Crystal, Symmetry, Case, Functional, Theoretical E_g [eV], lab value
AlPO₄, P4̄m2, -, DD-r²SCANH, 9.57, AlPO4 (phase not stated): optical gap = 8.1 eV
Sc₃WN₅, P2₁/m, -, r²SCAN, 1.52, -
Ga₄SnO₈, C2/m, treated as non-magnetic, r²SCAN+rVV10, 2.93, -
CO2, Pa-3, -, HSE06, 8.73, -
Hf₃Fe₆H₈, I4₁/a, -, r²SCAN, 0.00, -
CoMn₂O₅, Imma, -, r²SCAN+U, 0.60, -
Mn₃ZrS₅, Cmcm, -, r²SCAN+rVV10, 0.35, -
BeO, P4₂/mnm, -, HSE06, 9.14, "BeO (wurtzite, P63mc): band gap = 10.59 eV"